First-principles data

CmPd₃, (111)-oriented film, about 7 Å thick, with Hf for the outermost Cm by DFT-r2SCAN → DOS near EF (about ±0.2 eV) 0.448 states/eV per atom, spin polarization ratio near the Fermi energy 1.51 %, largest on-site spin moment 6.507 μ_B
ScRhCoIn(110) slab in F4̄3m, cubic, 11.0 Å film by DFT-PBEsol (remark: doubtful) → DOS near EF (about ±0.2 eV) 0.625 states/eV per atom
Ba₂RhNi₂(101̄0) slab in R3̄m, rhombohedral, 3.7 Å film by DFT-r2SCAN (remark: doubtful: a label or description may not fit the structure that was computed) → DOS near EF (about ±0.2 eV) 0.915 states/eV per atom, spin polarization ratio near the Fermi energy -19.25 %, largest on-site spin moment 0.757 μ_B
LaYAu₄, (101)-oriented film, about 10 Å thick, with Ag for the outermost Au by TASK → DOS near EF (about ±0.2 eV) 0.484 states/eV per atom
Co4Pd3 in Immm by DFT (LDA) → DOS near EF (about ±0.2 eV) 1.019 states/eV per atom, spin polarization ratio near the Fermi energy -61.82 %, largest on-site spin moment 1.779 μ_B
TiV₂Mo(110) slab in F4̄3m, cubic, 4.3 Å film by HSEsol+SOC → DOS near EF (about ±0.2 eV) 1.096 states/eV per atom
Sc₄Pd₂CuIn(101̄0) slab in R3̄m, rhombohedral, 5.4 Å film by DFT-HSE06 → DOS near EF (about ±0.2 eV) 0.565 states/eV per atom
TaNb₂Al₉(110) slab in C2/m, monoclinic, 10.5 Å film by DFT-r2SCAN → DOS near EF (about ±0.2 eV) 0.332 states/eV per atom
LaZn₄(100) slab in Cmcm, orthorhombic, 9.4 Å film by DFT-r2SCAN → DOS near EF (about ±0.2 eV) 0.629 states/eV per atom
NbV₄Fe₅(110) slab in P4/mmm, tetragonal, 5.9 Å film by DFT-r2SCAN (remark: doubtful) → DOS near EF (about ±0.2 eV) 0.860 states/eV per atom, spin polarization ratio near the Fermi energy -16.90 %, largest on-site spin moment 2.727 μ_B
NaLiCuF₆ in P312, trigonal by DFT-HSE06 → DOS near EF (about ±0.2 eV) 0.482 states/eV per atom, spin polarization ratio near the Fermi energy 100 %, largest on-site spin moment 0.847 μ_B
Ba₅Ga(110) slab in P4/mmm, tetragonal, 8.8 Å film by DFT (LDA) → DOS near EF (about ±0.2 eV) 1.091 states/eV per atom
PdNi₂B(001) slab in Cmcm, orthorhombic, 10.0 Å film by DFT-HSE06 → DOS near EF (about ±0.2 eV) 0.355 states/eV per atom
Ta₄CoSi(101) slab in P4/mcc, tetragonal, 7.7 Å film by DFT-PBEsol → DOS near EF (about ±0.2 eV) 0.964 states/eV per atom
Ir₈Ni(110) slab in I4/mmm, tetragonal, 11.4 Å film by N12 → DOS near EF (about ±0.2 eV) 1.308 states/eV per atom
marcasite-type NiSe2 in Pnnm by DFT-r2SCAN → DOS near EF (about ±0.2 eV) 0.597 states/eV per atom
ZrNbN in P4/nmm, (110) surface, 9.3 Å film by DFT-PBEsol → DOS near EF (about ±0.2 eV) 0.609 states/eV per atom
BaRuIrAs₂, (100)-oriented film, about 8 Å thick, with Rh for the outermost Ru by HSEsol → DOS near EF (about ±0.2 eV) 0.420 states/eV per atom
Zr₂Co₃Si₄(110) slab in Cmce, orthorhombic, 7.2 Å film by DFT-r2SCAN → DOS near EF (about ±0.2 eV) 0.699 states/eV per atom
Sr₂Pd₄P₃(100) slab in I4̄m2, tetragonal, 6.3 Å film by DFT-HSE06 → DOS near EF (about ±0.2 eV) 0.340 states/eV per atom
Zr4GaSnC2 in P-6m2, (11-20) surface, 6.6 Å film by DFT-r2SCAN → DOS near EF (about ±0.2 eV) 0.634 states/eV per atom
V₂RhGa(100) slab in I4/mmm, tetragonal, 6.2 Å film by DFT-r2SCAN → DOS near EF (about ±0.2 eV) 0.959 states/eV per atom
Y3PSb2 in I4/mmm, (100) surface, 10.5 Å film by DFT-r2SCAN (remark: doubtful) → DOS near EF (about ±0.2 eV) 0.274 states/eV per atom
B20 CrGe in P213, (001) surface, 7.1 Å film by DFT-PBEsol (remark: doubtful) → DOS near EF (about ±0.2 eV) 0.822 states/eV per atom, largest on-site spin moment 1.524 μ_B
LaY5As6 in C2/m, (010) surface, 18.5 Å film by DFT-HSE06 → DOS near EF (about ±0.2 eV) 0.131 states/eV per atom
Hf₂CrSi₂(100) slab in P4/mbm, tetragonal, 12.8 Å film by DFT-r2SCAN → DOS near EF (about ±0.2 eV) 0.610 states/eV per atom, spin polarization ratio near the Fermi energy -19.96 %, largest on-site spin moment 3.158 μ_B
Gd2B3C2 in Cmmm by DFT-HSE06 → DOS near EF (about ±0.2 eV) 0.211 states/eV per atom, spin polarization ratio near the Fermi energy 11.06 %, largest on-site spin moment 7.057 μ_B
IrGaAl₄(010) slab in I4₁/amd, tetragonal, 6.3 Å film by DFT-PBEsol → DOS near EF (about ±0.2 eV) 0.482 states/eV per atom
U3Si in I4/mcm, (101) surface, 9.7 Å film by PBEsol+SOC → DOS near EF (about ±0.2 eV) 2.753 states/eV per atom
Pd₄CuAl₃ in P4/mmm, tetragonal by SCAN+rVV10 (remark: doubtful) → DOS near EF (about ±0.2 eV) 0.299 states/eV per atom
Fe6CoPt2Ni in P4mm, (110) surface, 3.8 Å film by DFT-r2SCAN → DOS near EF (about ±0.2 eV) 0.633 states/eV per atom, spin polarization ratio near the Fermi energy -51.22 %, largest on-site spin moment 3.435 μ_B
PdAuIn₄(101) slab in P4/mmm, tetragonal, 7.4 Å film by HISS → DOS near EF (about ±0.2 eV) 0.327 states/eV per atom